| formula | space group | system | theory | electron affinity [eV] | experimental value |
|---|---|---|---|---|---|
| (11-20) Mg₂Pb₃S₃Se₂ surface | R-3m | 6.0 Å film | r2SCAN | 4.2 | - |
| V2O5 | C2/m | sheet, 2 layers | rVV10 | 7.0 | V2O5 (Pmmn): electron affinity 6.46 eV |